DFT results

Crystal, Space group, Method, Result
C4 Hf8 N1, "R-3m, No. 166", r²SCAN, mean Bader basin volume (Hf) 15.7 Å³; mean Bader basin volume (C) 14.0 Å³; mean Bader basin volume (N) 12.8 Å³
NiPd2Sn8, P-1, r²SCAN, plasma frequency 4.28 eV; rms Fermi velocity 6.00 ×10⁵ m/s; resistivity times mean free path 17.3 ×10⁻¹⁶ Ω m²; lowest plasma frequency 4.03 eV; highest plasma frequency 4.50 eV; resistivity times mean free path along best axis 15.9 ×10⁻¹⁶ Ω m²
Ca3 Pt7 Si4, "C2/m, No. 12", r²SCAN, bulk modulus 137 GPa
CsTlO2, R-3m, r²SCAN, shear modulus 22.5 GPa; Young's modulus 61.7 GPa; Poisson ratio 0.37; density 8.37 g/cm³; hydrostatic bulk modulus 79.9 GPa; universal anisotropy index 2.1
Cr3 Mo1 V4, "Pmmm, No. 47", r²SCAN, interband ε2 (0.5 eV) 69; interband ε2 (0.75 eV) 41; interband ε2 (1 eV) 27; interband ε2 (1.25 eV) 17; interband ε2 (1.5 eV) 18; interband ε2 (2 eV) 29
Y6GeSe3S2, C2/m, r²SCAN, nearest neighbours (Y–Ge) 2.79 Å; nearest neighbours (Y–S) 2.79 Å; nearest neighbours (Y–Se) 2.93 Å
Sr2AuSb2, C2/m, HSE, computed band gap with spin-orbit coupling 0.00 eV
F4 In1 Na1 Zn1, "P2₁/m, No. 11", r²SCAN, mean Bader basin volume (Na) 8.3 Å³; mean Bader basin volume (Zn) 14.3 Å³; mean Bader basin volume (In) 21.3 Å³; mean Bader basin volume (F) 15.0 Å³
Ag1 In1 Te3 Zr1, "P2₁/m, No. 11", r2SCAN shifted to the HSE06 gap with spin–orbit coupling, refractive index at 589 nm (at 5° from c) 3.83; refractive index at 589 nm (along b) 3.86; refractive index at 589 nm (nearly perpendicular to the bc plane) 4.05
Mo5 O16 Pa1, "P2, No. 3", r2SCAN+U, hole mass (at 4° from a) 3.1 m_e; hole mass (at 4° from the normal to the ab plane) 17 m_e; hole mass (along b) 34 m_e
Co1 Ni1 Te2, "Ibam, No. 72", r2SCAN+rVV10, "electrons per atom (filled shells, Te 5p) 4.3; band centre from the Fermi level (filled shells, Te 5p) -3.64 eV"
Ag1 Ga3 La2 Zn4, "P-4m2, No. 115", r²SCAN, reflectance (450 nm) 53 %; reflectance (550 nm) 56 %; reflectance (633 nm) 54 %; reflectance (650 nm) 54 %
SrPdAuAl2, P4/nmm, r²SCAN, computed band gap 0.0 eV
Au4 Ca5 Zn1, "P4/mmm, No. 123", r²SCAN, elastic constant (C11) 77.3 GPa; elastic constant (C12) 39.3 GPa; elastic constant (C13) 38.9 GPa; elastic constant (C33) 72.4 GPa; elastic constant (C44) 20.8 GPa; elastic constant (C66) 25.1 GPa
Au1 Ca2 Zn5, "Cmcm, No. 63", r²SCAN, interband ε2 (0.5 eV) 99; interband ε2 (0.75 eV) 72; interband ε2 (1 eV) 56; interband ε2 (1.25 eV) 35; interband ε2 (1.5 eV) 25; interband ε2 (2 eV) 15
Pd4 Sc3 Zr1, "R-3m, No. 166", r²SCAN, bulk modulus 121 GPa
La2Zn7Al, P-4m2, r²SCAN, field gradient Vzz (La) 6.43 ×10²¹ V/m²; field gradient's asymmetry (La) 0.11; quadrupole coupling size (La) 32.0 MHz; highest NQR line (La) 6.86 MHz; field gradient Vzz (Al) -1.81 ×10²¹ V/m²; field gradient's asymmetry (Al) 0.00
In1 Pa1 Pd6, "P4/mmm, No. 123", r²SCAN, plasma frequency 2.14 eV; rms Fermi velocity 4.57 ×10⁵ m/s; resistivity times mean free path 51.2 ×10⁻¹⁶ Ω m²; lowest plasma frequency 1.48 eV; highest plasma frequency 2.40 eV; resistivity times mean free path along best axis 41.3 ×10⁻¹⁶ Ω m²
Cu4 Sc1 Sn2 Ti1, "P4/mmm, No. 123", r²SCAN, volume 16 Å³/atom
Ca2 Ir5 Si4, "Fmmm, No. 69", r²SCAN, reflectance (450 nm) 46 %; reflectance (550 nm) 50 %; reflectance (633 nm) 56 %; reflectance (650 nm) 56 %
Sc4Pd3, R-3m, r²SCAN, colour CIELAB (L*) 75; colour CIELAB (a*) 1; colour CIELAB (b*) 25; colour CIELAB (C*) 25
Hf4Co3Ru, I4/mmm, r²SCAN, states at the Fermi level 0.43 per eV per atom
C₆H₁₅ClN₄O₂, "P1, No. 1", r2SCAN+rVV10, hole mass (at 24° from a) 5.3 m_e; hole mass (at 4° from [1−10]) 13 m_e
Ba3 S2 Se1, "C2/c, No. 15", r2SCAN+rVV10, gap slope with pressure -36.1 meV/GPa; computed gap slope with log volume 1.60 eV; computed least direct gap slope with log volume 2.06 eV; hydrostatic bulk modulus 44.4 GPa
Ba6 Bi1 Se4, "Cmcm, No. 63", r2SCAN+rVV10, "electrons per atom (filled shells, Se 4p) 5.5; band centre from the Fermi level (filled shells, Se 4p) -3.37 eV"
Ba2 O21 Se2 Ta6, "C2/m, No. 12", r²SCAN, gap slope with pressure 22.2 meV/GPa; computed gap slope with log volume -3.13 eV; computed least direct gap slope with log volume -3.34 eV; hydrostatic bulk modulus 141 GPa
V6Mn2Al, C2/m, r²SCAN, net moment 0.0 μB/atom
NbP2S6, P1, r2SCAN+rVV10, mean spins with what they induce (Nb) 1 μB
ordered W₀.₅Mo₀.₅Ge₂, "P4/mmm, No. 123", r²SCAN, field gradient Vzz (W) -7.19 ×10²¹ V/m²; field gradient's asymmetry (W) 0.00; field gradient Vzz (Mo) -2.76 ×10²¹ V/m²; field gradient's asymmetry (Mo) 0.00; quadrupole coupling size (Mo) 1.47 MHz; highest NQR line (Mo) 0.441 MHz
GdCl3·6H2O, P2/c, r2SCAN+rVV10, nearest neighbours (O–H) 0.97 Å; nearest neighbours (H–Cl) 2.12 Å; nearest neighbours (Gd–O) 2.37 Å
Cr1 Ni1 Rh2, "I4/mmm, No. 139", r²SCAN, interband ε2 (0.5 eV) 154; interband ε2 (0.75 eV) 94; interband ε2 (1 eV) 65; interband ε2 (1.25 eV) 46; interband ε2 (1.5 eV) 36; interband ε2 (2 eV) 24
Ge1 K3 Se3, "C2/m, No. 12", r2SCAN+rVV10, hole mass (at 7° from the normal to the ab plane) 0.64 m_e; hole mass (along b) 1.5 m_e; hole mass (at 7° from a) 7.7 m_e